Calculated properties

PtSTe in F-43m, No. 216 by revPBE (remark: doubtful: it includes the strain energy of another functional's geometry) => ΔH_f -0.33 eV per atom
molybdenum niobium nitride MoNbN2 in P-6m2, No. 187, [0001] axis strained uniaxially by -0.8% by PET-OMat-S (machine-learned potential) => E(ε) − E(0) 0.870 meV atom⁻¹, uniaxial stress (tension positive) -3.289 GPa